Compound  Space group  System  measured  Theory  Remark  Result
Ta2Nb2CN  P3m1, No. 156  +2% biaxial (0001) strain at constant perpendicular cell length  -  PET-MAD-S 1.6 (machine-learned potential)  -  energy relative to the unstrained structure 16.70 meV atom⁻¹; mean in-plane normal stress in the tension-positive convention 9.318 GPa
Co2FeSi  Fm-3m, No. 225  -3.6% axial strain in the [001] direction  -  hybrid DFT (HSE06)  without LO-TO splitting  top zone-centre optical mode 343 1/cm
ordered Rb0.5Li0.5Cl  P4/nmm, No. 129  -  -  DFT (r2SCAN)  -  lowest ω_opt(Γ) (< 0 if imaginary) 40.47 1/cm; mean electronic dielectric constant ε∞ 2.441; direction-averaged n(0) 1.562; linear birefringence (e-ray index minus o-ray index) -0.016
cadmium hafnate  R3c, No. 161  -  -  DFT (PBEsol)  -  E_form -2.53 eV per atom
ordered Li0.5Na0.5AlS2  I-4, No. 82  -  -  DFT (r2SCAN)  -  ε(0) 6.7
ordered SrSn2Te2.5S0.5  C2/m, No. 12  -  -  SOGGA  doubtful: it includes the strain energy of another functional's geometry  E_form -0.74 eV per atom
CuAl2-type iron digermanide  -  (110) biaxial strain, ε = +0.8%  -  DFT (PBEsol)  -  lowest ω_opt(Γ) (< 0 if imaginary) 137.5 1/cm
BaSr2CaSe4  Cmmm  -1.5% biaxial strain in the (010) plane  -  DFT (r2SCAN)  -  lowest ω_opt(Γ) (< 0 if imaginary) 64.94 1/cm; mean electronic dielectric constant ε∞ 4.902; direction-averaged n(0) 2.214
CsFeF6  R-3m  on the lattice of CsOsF6  -  WC  -  lowest ω_opt(Γ) (< 0 if imaginary) -42.79 1/cm
rock-salt barium oxide  Fm-3m, No. 225  (001) biaxial strain, ε = +2.4%  unstrained BaO (Fm-3m): electronic permittivity 4 (square of refractive index), refractive index 1.98 (at 589 nm, made by fusion)  DFT-LDA  -  lowest ω_opt(Γ) (< 0 if imaginary) -43.75 1/cm; mean electronic dielectric constant ε∞ 4.274; direction-averaged n(0) 2.067; linear birefringence (e-ray index minus o-ray index) 0.026
Ag3VTe4  P-43m, No. 215  (110) biaxial strain, ε = +1%  -  hybrid DFT (HSE06)  -  volume 34.6 Å³/atom
Pd7Cu  Fm-3m, No. 225  -  -  PET-OMat-S (machine-learned potential)  without LO-TO splitting  top zone-centre optical mode 230 1/cm
Na2Pt2P2SO7  Cm, No. 8  -  -  DFT (r2SCAN)  -  crystallographic density Dx 4.806 g/cm³; average nearest-neighbor distance ⟨dNN⟩ 1.788 Å; a-axis length 9.422 Å; lattice constant b 8.727 Å; unit-cell parameter c 6.879 Å; ∠(a, c) of the conventional cell 128.3 °
ZrAuGe2  P4/mmm, No. 123  -  -  optB88-vdW  doubtful  mean Fermi speed 5.889 10⁵ m/s
CsLi2SeCl  I4mm, No. 107  -  -  vdW-DF2  -  lowest ω_opt(Γ) (< 0 if imaginary) 60.87 1/cm
LiK2AgO2  I4/mmm, No. 139  -  -  hybrid DFT (HSE06)  -  theoretical minimum direct energy gap 3.211 eV; harmonic average of the effective mass of holes over crystal directions 1.913 m_0
Mn2GeSiAs4  I-4  -  -  SevenNet-l3i5 (machine-learned potential)  not the ground state  E_form 0.01 eV per atom
Rb2CaBr2I2  I4/mmm  -  -  rev-vdW-DF2  -  GH 5.05 GPa; VRH Young's modulus 13.69 GPa; stiffness matrix element C11 36.77 GPa; stiffness matrix element C12 6.51 GPa; stiffness matrix element C13 6.81 GPa; stiffness matrix element C33 29.36 GPa
Sn4TiS4Se6  P3m1, No. 156  -  -  PET-OMAD-S+D3(BJ) (machine-learned potential)  -  stiffness matrix element C44 15.81 GPa; Poisson's ratio (Voigt–Reuss–Hill average) 0.265
AlAsO4  Cmmm  -  -  vdW-DF3-opt1  -  theoretical minimum direct energy gap 1.574 eV
Pd2Al  I4/mmm, No. 139  -  -  DFT (r2SCAN)  -  lowest ω_opt(Γ) (< 0 if imaginary) 115.1 1/cm; ab-plane electron-phonon resistivity at 300 K 5.185 μΩ·cm; phonon-limited electrical resistivity ρc at 300 K 5.147 μΩ·cm; dimensionless electron–phonon coupling λel-ph 0.210; average distance an electron travels between collisions at 300 K 20.43 nm
Ag2MnPbSe4  I-42m  -  -  DFT (PBEsol)  doubtful: it relaxed to a cell whose proportions differ from the given one's by over 8%  E_form -0.18 eV per atom
Zr4WCr  P4/mmm, No. 123  -  -  DFT (PBEsol)  -  E_form 0.16 eV per atom
MoCdInF6  P312  -  -  WC  -  maximum spin magnetic moment on a single atom 2.441 Bohr magnetons
Pb3PO4F3  P1  -  -  DFT (PBEsol)  -  E_form -2.06 eV per atom
BaZnIn  C2/m, No. 12  -  -  DFT (PBEsol)  -  volume 27.7 Å³/atom
Hf6Mo3TlIn2  Cmmm, No. 65  -  -  LAK  -  density of states within about 0.4 eV of the Fermi energy 0.477 states/eV per atom
InAl2PAs2  I-4m2, No. 119  -  -  PET-MAD-S 1.6 (machine-learned potential)  without LO-TO splitting  top zone-centre optical mode 402 1/cm
Sc3TaN4  Cmmm, No. 65  -  -  hybrid DFT (HSE06)  doubtful: it includes the strain energy of another functional's geometry  E_form -1.90 eV per atom
MoSi5Ge6  P3m1, No. 156  -  -  HISS  -  theoretical Eg 0.00 eV
Rb2KPdCl4F2  C2/m  -  -  vdW-DF3-opt1  doubtful: the cell and its end members may not have kept one structure  ΔH_mix relative to Rb2KPdF6 (I4/m) and Rb2KPdCl6 (I4/m) -9.085 meV atom⁻¹
LaPdGe2Si  I4mm  -2% biaxial strain in the (100) plane  -  OFR2  -  density of states within about 0.2 eV of the Fermi energy 0.276 states/eV per atom; mean in-plane normal stress in the tension-positive convention -3.297 GPa